Sn2GeSe6, sheet by PET-OMat-S (machine-learned potential) -> min. optical phonon freq. at Γ (imag. as negative) 50.39 cm-1
GaAl2N3 (space group C222), 2.5 GPa by DFT-PBEsol -> cell volume per atom 11 Å³/atom
YVCoAu (space group Amm2) by DFT-PBE -> heat of formation -0.1 eV/atom
WMoSe4 (space group Pmmn), +1% biaxial strain in the (010) plane by GFN1-xTB (tight binding) -> cell volume per atom 20 Å³/atom
InSbS3 (space group C2/m) by TPSS -> hole eff. mass (directional harmonic avg.) 0.698 mₑ
B3 aluminum monophosphide, (001) biaxial strain, ε∥ = +1.6%, ε⊥ = 0 by GW (G₀W₀@PBE) -> theoretical E_gap 2.3 eV; vs measured: unstrained AlP (F-43m): band gap = 2.45 eV (300 K)
theta-Al2Cu (space group I4/mcm) by DFT (LDA) -> electronic density of states near the Fermi level (within about 0.2 eV) 0.340 states/eV per atom
ZrAu2 (space group I4/mmm) by DFT-PBEsol -> cell volume per atom 18 Å³/atom
GaB2As3 (space group P3m1) by optB88-vdW -> cell volume per atom 17 Å³/atom
WMo (space group Cmme), under biaxial strain of -1% in the (010) plane by DFT (LDA) -> electronic density of states near the Fermi level (within about 0.2 eV) 0.530 states/eV per atom, mean magnitude of the group velocity on the Fermi surface 7.338 10⁵ m/s
In2Ga3AlN6 (space group Cm), +2.4% biaxial strain in the (100) plane by HSE06@PBE -> theoretical direct band gap 1.917 eV
WCr2B3 (space group Amm2), under biaxial strain of -1% in the (001) plane by DFT-PBEsol -> electronic density of states near the Fermi level (within about 0.4 eV) 0.612 states/eV per atom, E_strained − E_unstrained 3.651 meV atom⁻¹, average in-plane stress (tensile positive) -6.501 GPa